* Y2CrAgC in P4/mmm, No. 123, Mg-on-Ag substitution, site fraction 1/6: r2SCAN+rVV10 DOS near EF (about ±0.4 eV) 0.405 states/eV per atom, spin polarization near EF -6.89 %, total spin moment per cell 15.08 Bohr magnetons, largest atomic spin magnetic moment 2.478 Bohr magnetons
* 1T-stannic sulfide, sheet, 1-layer: HSE06@PBE ionisation energy 7.3 eV; vs expt.: SnS2 (P-3m1): ionisation energy = 6.44 eV (single crystal, 300 K, slight surface contamination, possible band bending, XPS)
* digallium pentatelluride in I4/m, No. 87, Sc-on-Ga substitution, site fraction 1/8: r2SCAN meta-GGA lattice constant a 8.152 Å, c-axis lattice parameter 6.968 Å, ⟨dNN⟩ (dopant site, 4-fold coordination) 2.812 Å, per-atom volume change ΔV/V0 0.963 %
* diarsenic triselenide in C2/m, No. 12: r2SCAN+rVV10 calculated maximum gap around the Fermi energy 0.767 eV, calculated occupied-unoccupied gap 0.767 eV; vs expt.: As2Se3 (amorphous): optical gap = 1.76 eV (300 K, liquid quenched)
* (100)-oriented EuPtGe3 surface in I4mm, No. 107, 8.9 Å thick film: optPBE-vdW (remark: doubtful) DOS near EF (about ±0.2 eV) 1.091 states/eV per atom
* Rh2AlGaGe in Cm, No. 8: r2SCAN meta-GGA volume per atom 15 A^3/atom
* Ta2RuCo5 in Cmmm, No. 65: r2SCAN meta-GGA volume per atom 12 A^3/atom
* VMo6 in C2/m, No. 12: GGA-PBEsol volume per atom 15 A^3/atom
* (010)-oriented silver gallate surface in Pna2_1, No. 33, 7.1 Å thick film: GGA-PBEsol ionisation energy 6.5 eV
* ZrNi2Al5 in I4/mmm, (100) surface, 4.0 Å film: r2SCAN meta-GGA calculated band gap 0.0 eV
* ordered Zr0.75Ti0.25Pd3 in P-3m1, No. 164: EAM (force field) volume per atom 17 A^3/atom
* disilicon dinitride oxide in Cmc2_1, No. 36, Pd-on-Si substitution, site fraction 1/24: HSE06 hybrid DFT calculated maximum gap around the Fermi energy 3.471 eV, calculated occupied-unoccupied gap 1.651 eV